First-principles data

According to HSE06, HfNdSbO₆ (space group No. 149) has a formation enthalpy of -2.8 eV per atom.